Simulation summary

When Cu$_2$Ga$_2$S$_3$Te (C2, No. 5) is calculated with r2SCAN, the n(Cu 3d) per atom summed over filled states is 9.8, the normalized first moment of the occupied Cu 3d projected density of states about the VBM is -1.93 eV, the n(Ga 4s) per atom summed over filled states is 1.0, the normalized first moment of the occupied Ga 4s projected density of states about the VBM is -8.17 eV, the n(Ga 4p) per atom summed over filled states is 1.7 and the n(Te 5s) per atom summed over filled states is 1.7.